Computed values

Formula  Space group  System  Theory  Enthalpy of formation [eV/atom]
KLi2Ca4Fe8As8P4  C2/m  -  r2SCAN  -0.65
Tl$_{4}$TiO$_{4}$  P$\bar{1}$  -  r2SCAN  -1.57
ScSb$_{3}$S$_{6}$  P2$_{1}$/m  -  r²SCAN+rVV10  -0.76
AlVO$_{2}$(BO$_{3}$)  Pmma  -  r²SCAN+U  -2.73
Ni$_{2}$MnGeO$_{6}$  R3  -  r²SCAN+U  -1.66
rutile nickel(IV) oxide  -  no spin  r2SCAN  -0.76
Ti2V4CoGa3  R-3m  -  r2SCAN  -0.28
HgGe$_{2}$Bi$_{2}$  P1  -  r²SCAN+rVV10  0.04
BaTa5Ni3  Cmme  -  r2SCAN  0.16
AlB  Cmcm  -  r2SCAN  0.14
GaTe$_{3}$Cl$_{4}$  P1  -  r²SCAN+rVV10  -0.82
Hf2V  I4/mcm  -  r2SCAN  0.20
Sr$_{2}$RuIO$_{6}$  R$\bar{3}$  -  r²SCAN+rVV10  -1.89
RuNbO5  P21/c  -  r²SCAN+rVV10  -1.99
BiCo$_{2}$GaO$_{5}$  Pca2$_{1}$  -  r²SCAN+U+rVV10  -1.49
Mn2Co12P7  R-3  -  r2SCAN  -0.44
Y$_{2}$AgIn$_{2}$  P2$_{1}$/m  -  r2SCAN  -0.54
Ge3MoO6  C2221  -  r²SCAN+U  -1.60
Sr2ZnGeS5  Cmce  -  r2SCAN  -1.42
VWNi$_{2}$  P2$_{1}$/m  -  r2SCAN  -0.13
CsCl-type MgPd  Pm-3m  -  r2SCAN  -0.72
ZrSi$_{3}$  Pmma  no spin  r2SCAN  -0.46
Sn$_{2}$NbSiS$_{6}$  P1  -  r²SCAN+rVV10  -0.70
ordered MgTe$_{0.5}$Se$_{0.5}$  I$\bar{4}$2d  -  r²SCAN+rVV10  -1.23